First-principles data

TASK on r2SCAN+rVV10 geometries run on 2H-phase MoSe2 (P63/mmc) with 4.17% Ta-for-Mo substitution (dopant concentration 6.7×10²⁰ cm⁻³), bulk layered crystal, periodic array of neutral dopants, at the undoped r2SCAN+rVV10 lattice, no spin-orbit coupling (remark: not checked against measurements; the sampled k-points may miss some valleys) finished: hole Fermi energy (E_v − E_F) with the acceptors replaced by host atoms and their holes compensated by jellium = 0.304 eV
TASK on r2SCAN+rVV10 geometries run on 2H-phase MoS2 (P63/mmc) with 2% Nb-for-Mo substitution (dopant concentration 3.7×10²⁰ cm⁻³), bulk layered crystal, periodic array of neutral dopants, at the undoped r2SCAN+rVV10 lattice, no spin-orbit coupling (remark: not checked against measurements) finished: penetration of the Fermi level into the valence band = 0.233 eV, distance of the Fermi level below the bottom of the conduction band = 1.428 eV
r2SCAN meta-GGA run on InAs (F-43m) with a substitutional carbon concentration of 1.1×10²¹ cm⁻³ (6.25% of the arsenic sublattice), periodic array of neutral dopants, at the undoped r2SCAN+rVV10 lattice, no spin-orbit coupling (remark: not checked against measurements; the doped cell's gap is inverted) finished: penetration of the Fermi level into the valence band = 0.264 eV, distance of the Fermi level below the bottom of the conduction band = 0.247 eV
TASK on r2SCAN geometries run on cubic SiC (3C, F-43m) with 6.25% of the silicon atoms replaced by boron (3.0×10²¹ cm⁻³), periodic array of neutral dopants, at the undoped r2SCAN lattice, no spin-orbit coupling (remark: not checked against measurements) finished: energy of the VBM above the Fermi level for the undoped host at the same hole concentration, assuming rigid bands = 0.274 eV, DOS at the Fermi level in the rigid-band approximation (undoped host, same hole density) = 1.5e+22 per eV per cm³
LAK on r2SCAN+rVV10 geometries run on 2H-phase MoTe2 (P63/mmc) with 3.12% Nb-for-Mo substitution (dopant concentration 4.1×10²⁰ cm⁻³), bulk layered crystal, periodic array of neutral dopants, at the undoped r2SCAN+rVV10 lattice, no spin-orbit coupling (remark: not checked against measurements) finished: energy of the VBM above the Fermi level for the undoped host at the same hole concentration, assuming rigid bands = 0.104 eV, DOS at the Fermi level in the rigid-band approximation (undoped host, same hole density) = 7.1e+21 per eV per cm³
TASK on r2SCAN+rVV10 geometries run on 2H-phase WS2 (P63/mmc) with 2.08% P-for-S substitution (dopant concentration 7.7×10²⁰ cm⁻³), bulk layered crystal, periodic array of neutral dopants, at the undoped r2SCAN+rVV10 lattice, no spin-orbit coupling (remark: not checked against measurements) finished: hole Fermi energy (E_v − E_F) with the acceptors replaced by host atoms and their holes compensated by jellium = 0.440 eV
LAK on r2SCAN geometries run on In-site-doped InAs (F-43m) with 6.6×10²⁰ Cd atoms per cm³ (3.7% of that sublattice), periodic array of neutral dopants, at the undoped r2SCAN+rVV10 lattice, no spin-orbit coupling (remark: not checked against measurements) finished: energy of the VBM above the Fermi level for the undoped host at the same hole concentration, assuming rigid bands = 0.196 eV, DOS at the Fermi level in the rigid-band approximation (undoped host, same hole density) = 5.2e+21 per eV per cm³
LAK on r2SCAN geometries run on Ge-site-doped SiGe (F-43m) with 8.7×10²⁰ Al atoms per cm³ (3.7% of that sublattice), ordered alloy, periodic array of neutral dopants, at the undoped r2SCAN lattice, no spin-orbit coupling (remark: not checked against measurements) finished: hole Fermi energy (E_v − E_F) with the acceptors replaced by host atoms and their holes compensated by jellium = 0.320 eV